Calculated properties

PBEsol + spin-orbit coupling + Landauer transport gives O impurity at the bcc W Σ5 (210)[001] symmetric tilt GB (interstitial occupancy, solute areal density of 1.11×10¹⁴ cm⁻²) (remark: the same calculation in r2SCAN missed its lab check on pure metals' clean boundaries; may not be converged) a change in specific resistance relative to the clean grain boundary of -0.010 fΩ m², a resistance-area product of 1.59 fΩ m², a mean electron reflection probability of 55.7 % and an areal Landauer conductance of 0.3508 ×10¹⁵ S/m².
PBEsol + Landauer transport gives fcc Cu Σ27 (115)[11̄0] STGB with Ru (Cu-site substitution, solute areal density 1.0 nm⁻²) (remark: the same calculation in r2SCAN missed its lab check on pure metals' clean boundaries; may depend on the cell's size; may not be converged; the boundary changed form in its last relaxation) a change in specific resistance relative to the clean grain boundary of 0.147 fΩ m², a resistance-area product of 0.269 fΩ m², a mean electron reflection probability of 23.3 % and an areal Landauer conductance of 0.8683 ×10¹⁵ S/m².
PBEsol + Landauer transport predicts that Zn substituting for Ni at the Σ3 (111)[1-10] symmetric tilt grain boundary in CsCl-type NiAl (3.52 solute atoms per nm²) (remark: the same calculation in r2SCAN missed its lab check on pure metals' clean boundaries; may not be converged) has a change in specific resistance relative to the clean grain boundary of 0.108 fΩ m², a resistance-area product of 0.787 fΩ m², a mean electron reflection probability of 46.0 % and an areal Landauer conductance of 0.5850 ×10¹⁵ S/m².
LAK + Landauer transport gives Ni solute at a symmetric Σ11 (332)/[11̄0] tilt boundary in BCC Mo (Mo-site substitution, solute areal density 4.3 nm⁻²) (remark: the same calculation in r2SCAN missed its lab check on pure metals' clean boundaries; may not be converged) a change in specific resistance relative to the clean grain boundary of -0.004 fΩ m², a resistance-area product of 0.953 fΩ m², a mean electron reflection probability of 52.4 % and an areal Landauer conductance of 0.5500 ×10¹⁵ S/m².